At the LAK on r²SCAN geometries level, an In atom (bonded to 4 O; to 5 O without the defect; 2.45 Å from the defect) at an O vacancy holding one H (charge -1; as H on metal; the missing O was bonded to 3 In and 1 Zn; nearest metals In at 2.1 Å, Zn at 2.3 Å, In at 2.5 Å, In at 2.8 Å and Ga at 3.0 Å) in amorphous InGaZnO4 (remark: such values missed their lab check, which had only other elements; a learned potential made the glass; it may ionize in a larger cell; metals trap two of the electrons, and in HSE06 such forms are almost never as stable as charge +1; includes a lasting rearrangement of the glass) shows a C_Q(¹¹⁵In) of -248 MHz.